compound	symmetry	system	method	remark	result
orthorhombic ZnCu₂GeS₄	-	Ir_Ge center, site fraction 1/4	mBEEF	-	total spin magnetic moment of the cell 0.931 μ_B; maximum local spin moment 0.407 μ_B
Ga₃ZnLa	I4mm	-	DFT-r2SCAN	-	cell length a 4.367 Å; c-axis length 10.41 Å
InBP2	P3m1	(11-20) surface, 7.2 Å film	PBEsol+D3	-	calculated minimum direct band gap 1.026 eV
MoWGe₄(010) surface	Cmmm	4.1 Å thick film	DFT (LDA)	-	work function φ 4.72 eV
NbBi₃O₇	C222₁	Bi_Nb (q = 0) center, 44-atom supercell, referenced to the pure elements	DFT (LDA)	doubtful: it includes the strain energy of another functional's geometry	formation energy E_f 6.90 eV
Cd₄MgO₅(110) surface	I4/mmm	9.3 Å thick film	r2SCAN+D4	-	electron affinity (EA) 4.22 eV
Zn₂SiO₄(101) surface	I-42m	12.1 Å thick film	SCAN	doubtful: it includes the strain energy of another functional's geometry	surface energy γ 0.79 J m⁻²
Fe₂MnSi	Fm-3m	Ag_Mn center, site fraction 1/8	PBEsol+DMFT	-	largest paramagnetic-state d-shell local moment at long times 2.725 μ_B; maximum equal-time d-shell moment 3.059 μ_B
Sn8GeSi7	P-4	As substituting for Sn (site 2 of 4), 1 in 16	DFT-PBEsol	doubtful	substitutional energy 0.21 eV
AlInBSb₃	Imm2	Vac_In (q = 0) center, 30-atom supercell, referenced to the pure elements	DFT-r2SCAN	-	formation energy E_f 0.90 eV
Al₄CuNiCo₂	Amm2	-	DFT-PBEsol	-	electronic density of states near the Fermi level (within about 0.4 eV) 0.500 states/eV per atom
Sn₂Al₃CoLa₃	P-62m	-	DFT-PBEsol	-	min. optical phonon freq. at Γ (imag. as negative) 83.97 cm^-1